Calculated properties

Li5HF4 (R-3m), Zn substituting for Li (site 2 of 3), 1 in 20 by r2SCAN meta-GGA => net spin magnetisation per cell 1 μB
Li2TlAlSe4 (I-4), neutral V_{Tl} center, 40-atom cell by mTASK => net spin magnetisation per cell 0.996 μB, maximum site-projected spin moment 0.298 μB